Computed values

r2SCAN+rVV10 run on orthorhombic cadmium arsenide (CdAs) [Pbca, no. 61] finished: m*_DOS,e = 0.89 m₀, lightest principal electron mass = 0.20 m₀, largest principal value of the conduction-band effective mass tensor = 0.29 m₀, interband spacing to the next-higher band at the electron band edge = 0.77 eV, DOS effective mass md* for holes = 0.77 m₀, hole effective mass in the lightest direction = 0.21 m₀
HSE06 run on orthorhombic ScGeAsS2 [Pmn2_1, no. 31] finished: calculated band-gap energy = 1.92 eV